Computed values

| formula | system | method | remark | log10[k(250 °C)/s⁻¹] for the adsorbed precursor state reacting |
|---|---|---|---|---|
| amorphous SiO2 with 4.1 OH per 100 Å² of surface | reaction O-[C3H9Si]* + HfCl4 → O-HfCl3* + [C3H9Si]Cl at a full inhibitor layer of (dimethylamino)trimethylsilane (bound by SiMe3(NMe2) + H* → SiC3H9* + C2H7N; 2.8 per nm²), less one molecule per cell,, 1.45 nm² supercell, gas pressure 10 Pa | transition-state theory on rev-vdW-DF2//r²SCAN+rVV10 | not checked against measurements; one patch of a glass that a learned potential made; the slab has a lower form; with estimated vibrations | -2.4 |